Crystal, Symmetry, Theory, Result
Ag3ZnCr8Se16, R3m, r2SCAN meta-GGA, second-order elastic constant C11 102 GPa; second-order elastic constant C12 60.1 GPa; second-order elastic constant C13 57.9 GPa; second-order elastic constant C33 104 GPa; second-order elastic constant C44 17.9 GPa; second-order elastic constant C14 -3.1 GPa
Mo₂FeKO₈, C2/c, r2SCAN+U, second-order elastic constant C44 15.4 GPa; second-order elastic constant C55 18.4 GPa; second-order elastic constant C66 26.5 GPa; second-order elastic constant C15 -0.8 GPa; second-order elastic constant C25 -7.4 GPa; second-order elastic constant C35 1.5 GPa
Nb₂S, C2/m, r2SCAN meta-GGA, second-order elastic constant C44 67.3 GPa; second-order elastic constant C55 35.1 GPa; second-order elastic constant C66 76.2 GPa; second-order elastic constant C15 2.5 GPa; second-order elastic constant C25 -5.5 GPa; second-order elastic constant C35 -10.3 GPa
Zn₂IrSr, Cmcm, r2SCAN meta-GGA, second-order elastic constant C44 15.2 GPa; second-order elastic constant C55 38.9 GPa; second-order elastic constant C66 17.5 GPa
RhYC₂, Amm2, r2SCAN meta-GGA, second-order elastic constant C44 108 GPa; second-order elastic constant C55 55.8 GPa; second-order elastic constant C66 67.4 GPa
Li₂SeO₃, P1̄, r2SCAN+rVV10, second-order elastic constant C44 20.4 GPa; second-order elastic constant C55 17.6 GPa; second-order elastic constant C66 39.3 GPa; second-order elastic constant C14 5.0 GPa; second-order elastic constant C15 1.4 GPa; second-order elastic constant C16 -0.4 GPa
Pd₅ScSi, P4/mmm, r2SCAN meta-GGA, second-order elastic constant C11 242 GPa; second-order elastic constant C12 152 GPa; second-order elastic constant C13 120 GPa; second-order elastic constant C33 259 GPa; second-order elastic constant C44 68.8 GPa; second-order elastic constant C66 106 GPa
Zn₄Sr, Cmcm, r2SCAN meta-GGA, second-order elastic constant C11 77.8 GPa; second-order elastic constant C12 47.7 GPa; second-order elastic constant C13 43.3 GPa; second-order elastic constant C22 75.6 GPa; second-order elastic constant C23 45.7 GPa; second-order elastic constant C33 73.1 GPa
SrPdSn2, Cmcm, r2SCAN meta-GGA, second-order elastic constant C44 33.2 GPa; second-order elastic constant C55 26.0 GPa; second-order elastic constant C66 20.1 GPa
Ba3Zn5In2O11, F-43m, r2SCAN meta-GGA, second-order elastic constant C11 157 GPa; second-order elastic constant C12 90.4 GPa; second-order elastic constant C44 59.4 GPa
Au₈Mg₂Ca, C2/m, r2SCAN meta-GGA, second-order elastic constant C44 42.1 GPa; second-order elastic constant C55 23.0 GPa; second-order elastic constant C66 40.0 GPa; second-order elastic constant C15 -9.5 GPa; second-order elastic constant C25 -1.2 GPa; second-order elastic constant C35 1.2 GPa
Li7Ge2, Cmmm, r2SCAN meta-GGA, second-order elastic constant C11 67.6 GPa; second-order elastic constant C12 21.8 GPa; second-order elastic constant C13 12.6 GPa; second-order elastic constant C22 79.1 GPa; second-order elastic constant C23 -9.8 GPa; second-order elastic constant C33 99.4 GPa
Fe₇Se₈, P3₁21, r2SCAN meta-GGA, second-order elastic constant C11 106 GPa; second-order elastic constant C12 43.7 GPa; second-order elastic constant C13 44.8 GPa; second-order elastic constant C33 126 GPa; second-order elastic constant C44 24.6 GPa; second-order elastic constant C14 2.9 GPa
Ru₃Sc₂Si₄, C2/c, r2SCAN meta-GGA, second-order elastic constant C46 -5.4 GPa
Ti3SiN, Cmcm, r2SCAN meta-GGA, second-order elastic constant C11 286 GPa; second-order elastic constant C12 142 GPa; second-order elastic constant C13 125 GPa; second-order elastic constant C22 271 GPa; second-order elastic constant C23 116 GPa; second-order elastic constant C33 384 GPa
TiMg₅, Pmma, r2SCAN meta-GGA, second-order elastic constant C11 103 GPa; second-order elastic constant C12 -6.5 GPa; second-order elastic constant C13 43.6 GPa; second-order elastic constant C22 103 GPa; second-order elastic constant C23 42.0 GPa; second-order elastic constant C33 54.3 GPa
PtMgLa₂O₆, P2₁/c, r2SCAN meta-GGA, second-order elastic constant C46 -5.9 GPa
Ni₂LuGe₂, I4/mmm, r2SCAN meta-GGA, second-order elastic constant C11 210 GPa; second-order elastic constant C12 74.9 GPa; second-order elastic constant C13 109 GPa; second-order elastic constant C33 213 GPa; second-order elastic constant C44 54.9 GPa; second-order elastic constant C66 36.6 GPa
Ga₃NiY₃Ge₂, P6̄2m, r2SCAN meta-GGA, second-order elastic constant C11 127 GPa; second-order elastic constant C12 68.4 GPa; second-order elastic constant C13 57.2 GPa; second-order elastic constant C33 182 GPa; second-order elastic constant C44 78.3 GPa
In₂YCaTe₄, P2/m, r2SCAN+rVV10, second-order elastic constant C46 11.5 GPa
orthorhombic W₃Sc₂O₁₂, -, r2SCAN meta-GGA, second-order elastic constant C11 51.5 GPa; second-order elastic constant C12 6.5 GPa; second-order elastic constant C13 2.1 GPa; second-order elastic constant C22 95.5 GPa; second-order elastic constant C23 45.9 GPa; second-order elastic constant C33 92.7 GPa
Mo₅W₂, C2/m, r2SCAN meta-GGA, second-order elastic constant C11 495 GPa; second-order elastic constant C12 173 GPa; second-order elastic constant C13 191 GPa; second-order elastic constant C22 512 GPa; second-order elastic constant C23 173 GPa; second-order elastic constant C33 494 GPa
La2Ni3AlSi4, P-4m2, r2SCAN meta-GGA, second-order elastic constant C11 218 GPa; second-order elastic constant C12 59.1 GPa; second-order elastic constant C13 91.6 GPa; second-order elastic constant C33 188 GPa; second-order elastic constant C44 93.1 GPa; second-order elastic constant C66 58.5 GPa
wurtz-stannite CdLi₂GeS₄, -, r2SCAN meta-GGA, second-order elastic constant C11 82.4 GPa; second-order elastic constant C12 31.5 GPa; second-order elastic constant C13 27.0 GPa; second-order elastic constant C22 58.5 GPa; second-order elastic constant C23 25.0 GPa; second-order elastic constant C33 77.5 GPa